Computed values

1. H atom transfer from adsorbed SiH2F to the Si-terminated NiSi2(111) surface, leaving SiHF*: harmonic transition-state theory on r2SCAN+rVV10//rev-vdW-DF2 (remark: the same calculation in rev-vdW-DF2 missed its lab check on barriers) 200 °C forward rate constant, log10(k/s⁻¹) 4.9, 300 °C forward rate constant, log10(k/s⁻¹) 6.2, 400 °C forward rate constant, log10(k/s⁻¹) 7.0, 300 °C reverse rate constant per site at unit coverages, log10(k/s⁻¹) 6.9
2. reaction Rh(MeCp)* + H* → Rh* + MeCpH* on Rh(211), MeCpH: 1-methylcyclopentadiene: harmonic transition-state theory on optB88-vdW//rev-vdW-DF2 (remark: the same calculation in rev-vdW-DF2 missed its lab check on barriers; the saddle is only one stage's, and another may be higher; the barrier may be too low, as DFT didn't follow the whole path; DFT didn't follow the whole path) common logarithm of the rate constant of the forward reaction in s⁻¹ per site, at 200 °C and unit coverages -3.8, common logarithm of the rate constant of the forward reaction in s⁻¹ per site, at 300 °C and unit coverages -1.1, common logarithm of the rate constant of the forward reaction in s⁻¹ per site, at 400 °C and unit coverages 0.9, 300 °C reverse rate constant per site at unit coverages, log10(k/s⁻¹) 2.8